1. diamond-cubic Ge (Fd-3m), S on Ge's site, charge +2, no free-carrier scattering, 1e20 defects/cm³: HSE06 (partly with r2SCAN force constants) + T-matrix and Boltzmann transport (remark: the same calculation in r2SCAN missed its lab check on dopants that give free carriers; from a small supercell, whose images affect the defect strongly) average defect scattering rate of 0.5 THz phonons from mass contrast alone 0.0032 ns⁻¹, average defect scattering rate of 1 THz phonons from mass contrast alone 0.054 ns⁻¹, average defect scattering rate of 1.5 THz phonons from mass contrast alone 0.32 ns⁻¹, average defect scattering rate of 2 THz phonons from mass contrast alone 2.1 ns⁻¹, average defect scattering rate of 3 THz phonons from mass contrast alone 13 ns⁻¹, average defect scattering rate of 4 THz phonons from mass contrast alone 17 ns⁻¹
2. gas-phase reaction HfCl3(OiPr) → HfCl3(OH) + propene: PBE0-D3(BJ) (remark: not checked against measurements) ΔS^‡ for one step at 298 K, 1 bar 9 J/(mol K)
3. zinc blende Al0.75Sc0.25N with Zn on 4.17% of the cation sites and Hf on 4.17% of the cation sites, stress-free, one quasi-random Al32Sc12Hf2Zn2N48 cell: r2SCAN+rVV10 crystal volume per cation-sublattice site 23.11 Å3
4. O4SiZr (I4_1/amd), defect pair of the oxygen vacancy and lanthanum at the zirconium position (V_O–La_Zr), charge +2, spin 1/2, about C1 symmetry, nucleus: Zr with 8 O at 2.05 to 2.31 Å, 2.12 Å from the atom with the most spin: HSE (remark: the defect's images may have set the spin's place) quadrupolar coupling constant of ⁹¹Zr -21.9 MHz, η_EFG 0.74, net spin within the atom's Voronoi cell -0.014 electrons, Ns↑ − Ns↓ in the atom's PAW sphere -0.003 electrons, local p-channel spin population (PAW-sphere projection) -0.001 electrons, d-orbital spin population in the atom's PAW sphere -0.010 electrons